compound & system & theory & remark & kinetic energy of the reflected H [eV] & share of its energy that the reflected H keeps [%] \\
\hline
rearranged form of bare β-Si3N4(0001) & one impact of a neutral 5 eV H atom, incident along the normal, on a line that passes 1.78 Å from N 0.8 Å below the top and 0.46 Å from Si 1.9 Å below the top, slab at 0 K & RPBE molecular dynamics & not checked against measurements; one trajectory, not a mean & 4.56 & 91.1 \\